Calculated properties

formula, space group, case, theory, density of states within about 0.2 eV of the Fermi level [states/eV per atom], spin polarisation near the Fermi level [%], largest spin moment on one atom [μB]
MnGaB, Cmmm, "(110) surface, 11.1 Å film", HSE06, 0.263, -19.76, 3.292